Si(OEt)4 adsorbed on bare Cu(111), coverage 0.67 per nm², intact | r²SCAN+rVV10 | shortest bond from adsorbate O to surface Cu: 2.35 Å | largest change in C-O bond length on adsorption: 0.021 Å